{"formula": "Mn₃Mo₂N₆Ni", "sg": "R3m, no. 160", "xc": "r²SCAN", "shear modulus [GPa]": 127, "Young's modulus [GPa]": 326}